crystal; space group; case; theory; net spin on the atom (in its Voronoi cell) [electrons]
α-quartz SiO2; P3221; Hf on Si's site next to S on O's site, charge +3, spin 1/2, about C1 symmetry, nucleus: S with 1 O at 1.58 Å and 1 Si at 2.34 Å, part of the defect and with the most spin; PBEsol on HSE06 geometries; 0.666